DFT results

## Ca4Po3Te in No. 221, +2.4% biaxial strain in the (001) plane
DD-r2SCANH results
theoretical Eg (direct): 2.716 eV